DFT results

When P at an interstitial site in the Σ9(114)[1-10] symmetric tilt grain boundary of bcc W (areal density of 1 P per 0.21 nm² of interface, extension normal to the interface at 0 K, in-plane cell vectors frozen, 34-site bicrystal, minimum width 4.5 Å, interfaces 13 Å apart, strain relative to the P-free bicrystal length, tensile stress positive) is calculated with DFT (r2SCAN) (remark: not fully relaxed), the normal stress (at 15% strain) is 17.3 GPa.
We ran DFT (r2SCAN) on the Σ3 (111)[1-10] symmetric tilt grain boundary in bcc Mo (0 K tensile test along the boundary normal without Poisson contraction, 30-site bicrystal, smallest width 4.5 Å, boundary separation 14 Å, cutoff energy 520 eV, strain referenced to the pristine bicrystal length, tensile positive) and found that its normal stress (at 18% strain) is 35.0 GPa, its normal stress (at 21% strain) is 37.5 GPa and its normal stress (at 21.75% strain) is 38.0 GPa.
When a perfect crystal of fcc Cu (tension normal to (113) at 0 K, lateral lattice fixed, no shear, smallest cell so no slip is possible, tensile stress positive) is calculated with DFT (PBEsol), the normal stress (at 31.5% strain) is 24.0 GPa, the normal stress (at 33% strain) is 24.0 GPa, the normal stress (at 36% strain) is 23.9 GPa and the normal stress (at 39% strain) is 23.6 GPa.
We ran DFT (r2SCAN) on the Σ5 (210)[001] symmetric tilt grain boundary in fcc Ir (0 K tensile test along the boundary normal without Poisson contraction, 30-site bicrystal, smallest width 3.9 Å, boundary separation 13 Å, cutoff energy 450 eV, strain referenced to the pristine bicrystal length, tensile positive) (remark: not fully relaxed; a rearranged structure's, as it has already given way in part) and found that its normal stress (at 9% strain) is 15.0 GPa.
When the Σ7 (321)[-111] symmetric tilt grain boundary in fcc Al (0 K tensile test along the boundary normal without Poisson contraction, 52-site bicrystal, smallest width 4.9 Å, boundary separation 14 Å, cutoff energy 450 eV, strain referenced to the pristine bicrystal length, tensile positive) is calculated with DFT (r2SCAN), the normal stress (at 0% strain) is 0.2 GPa, the normal stress (at 3% strain) is 3.8 GPa, the normal stress (at 6% strain) is 5.7 GPa, the normal stress (at 9% strain) is 7.1 GPa, the normal stress (at 12% strain) is 8.4 GPa and the normal stress (at 15% strain) is 9.4 GPa.